{"formula": "the aqueous cleavage of the Si-O bond of Si(OSiH3)F2-OSiH3 (a cluster model of SiO2) by F⁻", "case": "no further explicit waters, etchant at 1 mol/L, associative path", "xc": "B3LYP-D4/C-PCM", "remark": "this method missed its lab check; rough, as its top isn't a saddle; with so few waters the barrier may be far off", "free energy rise between the two structures that determine the ωB97M-V barrier (25 °C) [kJ/mol]": 121.9}
{"formula": "amorphous In2O3", "case": "In atom (bonded to 5 O; 2.66 Å from the defect) at interstitial H (charge -1; as a hydroxyl; nearest metals In at 2.6 Å, In at 2.7 Å, In at 2.8 Å, In at 2.8 Å and In at 2.9 Å)", "xc": "LAK on r2SCAN geometries", "remark": "such values missed their lab check, which had only other elements; a learned potential made the glass; metals trap two of the electrons, and in HSE06 such forms are almost never as stable as charge +1; includes a lasting rearrangement of the glass; the sign means little, as η is near 1", "C_Q(¹¹⁵In) [MHz]": 327}
{"formula": "amorphous In-Ga-O with In:Ga = 3:1", "case": "In atom (bonded to 4 O at 2.00 to 2.17 Å), undefected host, quenched structure no. 5", "xc": "r2SCAN with semicore states", "remark": "such values missed their lab check, which had only other elements; a learned potential made the glass", "C_Q(¹¹⁵In) [MHz]": -334}
{"formula": "4H-silicon carbide", "sg": "P6_3mc, hexagonal", "case": "titanium–oxygen defect pair (Ti_Si–O_C), 4H polytype, charge +1, spin 1/2, on the hexagonal site of C and the quasi-cubic site of Si, about Cs symmetry, nucleus: Ti with 3 C at 2.00 to 2.14 Å and 1 O at 2.13 Å, part of the defect and with the most spin", "xc": "DD-PBE0 on HSE06 geometries", "remark": "transition-metal guests' couplings missed their lab check; the orbital term is left out, and may be large", "dipolar hyperfine constant T for ⁴⁷Ti (A∥ = a_iso + 2T) [MHz]": 13.0}
{"formula": "Si(100)-(2×1) with the dangling bond of each dimer atom saturated by H", "case": "band of the wag of H bonded to two B (mixed with the bend of BH bonded to B and Si; wag of BH2 bonded to B; the higher in wavenumber of 2 such; one mode per cell) at the reacting site after the step Si-H* + B2H6 → Si-B2H5* + H2, in-plane cell area of 1.2 nm²", "xc": "r2SCAN+rVV10", "remark": "the product may have lower forms", "harmonic vibrational wavenumber ν̃ [cm-1]": 959, "harmonic frequency ω of the deuterated analog (D for H) [cm-1]": 685}
{"formula": "dissociation of adsorbed SiI3CH3 into adsorbed CH3 and SiI3 on the (110) surface of tetragonal MoSi2, Mo/Si-terminated", "xc": "optB88-vdW//rev-vdW-DF2", "remark": "not checked against measurements", "ΔE_rxn (species adsorbed separately) [eV]": 0.40}
{"formula": "bare Si0.5Ge0.5(100), with buckled dimers (p(2×2))", "case": "one impact of a neutral 50 eV Ar atom, incident at 55° from the normal, on a line that passes 0.66 Å from Si 3.0 Å below the top and 1.91 Å from Si 1.8 Å below the top, slab at 0 K, depths below the host's highest atom, negative above it", "xc": "r2SCAN molecular dynamics", "remark": "one trajectory, not a mean", "potential energy gain after 218.3 fs [eV]": 25.92, "potential energy gain after 596.3 fs [eV]": 16.97}
{"formula": "H diffusion along the Σ11 (113)[1-10] symmetric tilt grain boundary in fcc Au", "xc": "DFT-PBEsol", "remark": "the same calculation in r2SCAN missed its lab check", "Q = E_f + Em along [1-10] (E_f = 0 if no defect must form) [eV]": 0.14, "Q = E_f + Em along [33-2] (E_f = 0 if no defect must form) [eV]": 0.22, "activation energy difference relative to bulk diffusion, along the easiest direction [eV]": 0.02, "Qgb,min − Q_bulk + E_seg [eV]": -0.21}
{"formula": "β-silicon nitride", "case": "oxygen–magnesium defect pair (O_i–Mg_Si), charge -1, spin 1/2, about Cs symmetry, nucleus: N with 3 Si at 1.74 Å, 2.97 Å from the atom with the most spin", "xc": "r2SCAN on HSE06 geometries", "remark": "in a test radical the isotropic part was over 25% off the all-electron value", "¹⁴N Fermi contact hyperfine constant [MHz]": 1.09, "¹⁴N anisotropic hyperfine constant b (A∥ = a + 2b) [MHz]": 1.18}
{"formula": "O-enriched TiN(001)/monoclinic HfO2(010)/TiN(001) heterostructure (O excess of 7.5 nm⁻²)", "case": "Ti atom (bonded to 1 O at 1.81 Å and 5 N at 2.04 to 2.21 Å; 2.7 Å from the defect's centre; in the electrode's outer plane) at H on O's site (2.0 Å into the monoclinic HfO2(010) from the electrode's outer plane) in a stack", "xc": "LAK ΔSCF on r2SCAN geometries", "remark": "atoms' shifts narrowly missed their lab check; one small model of the interface; includes a wider rearrangement of the stack; atoms move off their sites", "change in the same atom's Ti 2p binding energy on introducing the defect [eV]": 0.00}
{"formula": "metal-insulator-metal stack (monoclinic HfO2(001), TaN(001) electrodes)", "case": "Ta atom (bonded to 1 H at 1.91 Å, 5 N at 2.08 to 2.48 Å and 1 Ta at 2.84 Å; bonded to the added H; in the electrode's outer plane) at interstitial H (1.8 Å into the monoclinic HfO2(001) from the electrode's outer plane) in a stack", "xc": "PBEsol ΔSCF on r2SCAN geometries", "remark": "atoms' shifts narrowly missed their lab check; one small model of the interface; the stack has a lower, rebuilt form", "change in the same atom's Ta 4f binding energy on introducing the defect [eV]": -0.05, "Ta 4f initial-state shift referenced to the same atom without the defect [eV]": -0.09, "contribution of final-state screening to the tantalum 4f XPS shift compared with the same atom without the defect [eV]": 0.04}
{"formula": "intermediate in the aqueous cleavage of the Si-O bond of SiH(SiH3)2-OH (a cluster model of silicon) by OH⁻", "case": "3 further explicit waters, etchant at 1 mol/L, associative path; at this point: adduct", "xc": "ωB97M-V/SMD//B3LYP-D4", "Wiberg bond index of the Si–O bond to the leaving group": 0.47, "IAO partial charge of the central Si [e]": 0.75, "IAO atomic charge on the departing O atom [e]": -0.92}
{"formula": "anatase (titanium dioxide)", "case": "manganese-for-titanium substitution (Mn_Ti), charge +1, spin 2, about Cs symmetry, nucleus: Mn with 6 O at 1.84 to 1.94 Å, part of the defect and with the most spin", "xc": "DFT-HSE06", "remark": "transition-metal guests' couplings missed their lab check; a lower, rearranged state exists; a state with opposed spins is lower; the ground state is unsure; the orbital term is left out, and may be large", "smallest-magnitude principal value of the ⁵⁵Mn hyperfine tensor [MHz]": -98.5, "⁵⁵Mn principal HFCC Aii (intermediate in magnitude) [MHz]": -103, "strongest principal component of the manganese-55 hyperfine interaction [MHz]": -106, "core contribution to the isotropic hyperfine coupling A_iso(⁵⁵Mn) [MHz]": -182}
{"formula": "substrate-free film with 6 layers of cations cut parallel to (001) from a theta-phase Al2O3 crystal (C2/m)", "case": "Miller indices referred to a 11.8 × 2.9 × 5.6 Å cell, 2×1 surface cell, 2 HCl adsorbed per 34 Å² cell on each surface", "xc": "r2SCAN+rVV10", "remark": "not checked against measurements; sensitive to the arrangement of H", "IE shift vs. bare film (from bulk Ev, avg. of both faces) [eV]": -1.85}
{"formula": "one N atom replacing one O atom in amorphous Ga-Zn oxide (Ga:Zn atomic ratio 1:2)", "case": "in place of an O atom that was bonded to Ga at 1.86 and 1.88 Å and Zn at 1.96 Å, Fermi level at the bottom of the conduction band, with 1/2 N2 and 1/2 O2 as references", "xc": "HSE06 (relaxed in HSE06)", "remark": "a learned potential made the glass; not checked against measurements, and a related check on crystals missed; one site in one model", "defect formation energy E^f[X^q] for q = +1 [eV]": 6.04, "defect formation energy E^f[X^q] for q = 0 [eV]": 4.45, "defect formation energy E^f[X^q] for q = -1 [eV]": 3.22}
{"formula": "amorphous Ga-Zn-O with Ga:Zn = 1:1", "case": "Ga atom (bonded to 4 O; 2.89 Å from the defect) at an O vacancy (charge +2; the missing O was bonded to 2 Ga and 1 Zn; nearest metals Zn at 1.5 Å, Ga at 2.1 Å, Ga at 2.9 Å, Zn at 3.1 Å and Ga at 3.3 Å)", "xc": "DFT-r2SCAN", "remark": "not checked against measurements; a learned potential made the glass; includes a lasting rearrangement of the glass; without the cell's charged background, about 0.2 eV higher per unit of positive charge; with the core hole its sign may differ", "initial-state Ga 1s binding energy relative to the average for gallium in the defect-free film [eV]": 0.16, "initial-state contribution to the Ga 1s binding energy shift, referenced to the same atom with no defect present [eV]": 0.37}
{"formula": "Ga vacancy with added 2 H near the interface of Al2O3 on GaN(0001)", "case": "distance from interface 1 3.4 Å, within GaN, (0001) Ga-face in contact with Al2O3", "xc": "DFT-HSE06", "remark": "one site in one model", "net magnetic moment (spin only) in charge state +4 [Bohr magnetons]": 1, "highest Hirshfeld atomic spin density, on N, q = +4 [Bohr magnetons]": 0.44}
{"formula": "TiB2", "sg": "P6/mmm", "case": "interstitial F, most stable site, F next to 1 B and 3 Ti, F taken from HF with release of H2", "xc": "RPBE on rescaled r2SCAN geometries", "remark": "not checked against measurements", "solution energy without ZPE correction [eV]": 6.84, "impurity solution energy after r2SCAN zero-point correction [eV]": 6.83}
{"formula": "W2C (ditungsten carbide)", "sg": "P-31m, trigonal", "case": "Au impurity, Δμi ≤ 0 and vacancy E_f ≥ 0 as the only bounds on the rich limits, no limits from other compounds", "xc": "optB86b-vdW on r2SCAN geometries", "remark": "the same calculation in r2SCAN missed its lab check", "equilibrium activation energy for diffusion by the W vacancy mechanism, relative to its most stable site (W-rich limit) [eV]": 4.29, "equilibrium Ea for W-vacancy-assisted diffusion from the ground-state site, C-rich [eV]": 4.21}
{"formula": "half-monolayer O on Mo(110), (2×1) structure with O in threefold-coordinated hollow sites", "case": "one impact of a neutral 25 eV Ar atom, incident along the normal, on a line that passes 0.97 Å from Mo 0.1 Å below the top and 1.70 Å from Mo at the top, slab at 0 K, depths below the host's highest atom, negative above it", "xc": "r2SCAN molecular dynamics", "remark": "one trajectory, not a mean", "kinetic energy of the substrate at t = 38 fs [eV]": 9.80, "kinetic energy of the substrate at t = 53.2 fs [eV]": 11.11, "kinetic energy of the substrate at t = 65.1 fs [eV]": 7.38, "kinetic energy of the substrate at t = 76.2 fs [eV]": 6.69, "kinetic energy of the substrate at t = 97.8 fs [eV]": 5.92, "kinetic energy of the substrate at t = 108.6 fs [eV]": 4.59}
{"formula": "the aqueous equilibrium [Pd(CH3N5)(OH)(H2O)2]⁺ ⇌ [Pd(CH2N5)(OH)(H2O)2] + H⁺", "case": "ligand, in any protonation state: 5-aminotetrazolate", "xc": "PBE0-D3(BJ)/SMD//B3LYP-D4 with 12 explicit outer waters", "remark": "the same calculation in ωB97M-V/SMD missed its lab check; the method's mean absolute error on like measurements is 2.2 log units", "negative base-10 logarithm of the acid dissociation constant at 25 °C": 4.0}
{"formula": "first intermediate in the aqueous cleavage of the Si-Si bond of Si(OH)2-Si on an edge of a ten-atom cage cut from silicon and capped with H, as on a (100) face (a cluster model of silicon) by F⁻ with NH4⁺", "case": "3 further explicit waters, etchant at 1 mol/L, its parts already together, associative path; at this point: adduct", "xc": "ωB97M-V/SMD//B3LYP-D4", "Wiberg bond order (WBO) of the silicon–silicon bond to the leaving group": 0.76, "IAO partial charge of the central Si [e]": 1.26, "IAO atomic charge on the departing Si atom [e]": -0.12, "Si-F Wiberg bond order (new bond)": 0.40}
{"formula": "amorphous In-Ga-O with In:Ga = 1:1", "case": "O atom (bonded to 2 In and 1 Ga at 1.83 to 2.14 Å), undefected host, quenched structure no. 6", "xc": "r2SCAN with semicore states", "remark": "such values missed their lab check; a learned potential made the glass", "nuclear quadrupole coupling constant C_Q of ¹⁷O [MHz]": 4.24}
{"formula": "zinc-blende indium phosphide", "sg": "F-43m, cubic", "case": "platinum-for-indium substitution (Pt_In), charge +1, spin 1, about Cs symmetry, nucleus: P with 1 Pt at 2.35 Å and 3 In at 2.59 to 2.63 Å, 2.35 Å from the atom with the most spin, mean of 2 alike", "xc": "DD-PBE0 on HSE06 geometries", "remark": "the ground state is unsure", "net spin within the atom's Voronoi cell [electrons]": 0.197}